DFT results

formula & symmetry & theory & result \\
\hline
Rb2PdI2Cl2 & Pmm2 & r2SCAN+rVV10 & avg. Bader charge (Rb) 0.85 e; avg. Bader charge (Pd) 0.37 e; avg. Bader charge (I) -0.38 e; avg. Bader charge (Cl) -0.65 e \\
Cs$_3$Sr$_2$SnBr$_9$ & P$\bar{3}$m1, no. 164 & r2SCAN+rVV10 & number of 5p electrons per cesium atom in filled states 6.0; band center ε_5p − E$_{VBM}$ of occupied Cs states -7.87 eV; number of 5s electrons per tin atom in filled states 2.0; band center ε_5s − E$_{VBM}$ of occupied Sn states -4.52 eV; number of 5p electrons per tin atom in filled states 1.4; number of 4p electrons per bromine atom in filled states 5.7 \\